Calculated properties

- Ba4CeMn3O12 [R-3m]: r²SCAN+U calculated minimum direct energy gap 2.50 eV
- TiVO4 [P1]: r²SCAN+U shifted to the HSE06 gap refractive index at 38° from [001] at a wavelength of 589 nm 2.33, refractive index at 61° from [001] at a wavelength of 589 nm 2.58, refractive index at 589 nm for light polarized at 28° to b 2.66